Calculated properties

CH2CHCHC* on Ru(0001) by r2SCAN+rVV10//rev-vdW-DF2 (remark: the same calculation in rev-vdW-DF2 missed its lab check) -> formation energy w.r.t. CH4(g) + H2(g) 3.17 eV
MoO2(CH3C(O)CHC(CH2)O)(acac) adsorbed on Mo(321), acac: acetylacetonate by rev-vdW-DF2 (remark: this method missed its lab check) -> formation energy relative to Mo(s), CH4(g), H2O(g) and H2(g) 2.39 eV
single O2 molecule in an interstitial position in amorphous InGaZnO4 cooled from the melt at 270 K/ps, adjacent to a void, where the 0 charge state is a spin-triplet O2 molecule with one O coordinated to no cation and the other to In at 2.59 Å, Fermi energy at the conduction band edge, with respect to gaseous O2 by HISS (remark: a learned potential made the glass; not checked against measurements, and a related check on crystals missed; without dispersion; one site in one model) -> defect formation energy, q = 0 0.72 eV, defect formation energy, q = -1 -0.80 eV, defect formation energy, q = -2 -1.26 eV
cyclo-C(CH3)N(CH3)SiHN(CH3) adsorbed on Ir(111) by optB88-vdW//rev-vdW-DF2 (remark: the same calculation in rev-vdW-DF2 missed its lab check) -> formation energy relative to CH4(g), NH3(g), SiH4(g) and H2(g) 0.81 eV